Computed values

[PBE+D3(BJ)] SnSSe (space group R3m), cell parameters taken from MoSSe: mean distance to the nearest neighbour = 2.649 Å, mean distance from the Sn site to its 6 nearest neighbours = 2.696 Å
[r2SCAN] NiCu2Co (space group P3m1): magnetic moment = 0.6 μB/atom